the (33-61) twinning boundary in the WC-type phase of TaN was studied in r2SCAN + Landauer transport (remark: this method missed its lab check on pure metals' clean boundaries; sensitive to the cell, as the crystal has few channels), where its specific resistance equals 170 fΩ m², its mean electron reflection probability equals 85.4 % and its Landauer conductance per area equals 0.005033 ×10¹⁵ S/m².

Within LAK + Landauer transport, the asymmetric 38.2° tilt grain boundary about [111], (0 1 -1)/(-5 8 -3) in fcc Cu (remark: the same calculation in r2SCAN missed its lab check) is found to have a specific resistance of 0.193 fΩ m², a mean electron reflection probability (incident from the (0 1 -1) grain) of 19.4 %, a mean electron reflection probability (incident from the (-5 8 -3) grain) of 16.9 % and a Landauer conductance per area of 0.9416 ×10¹⁵ S/m².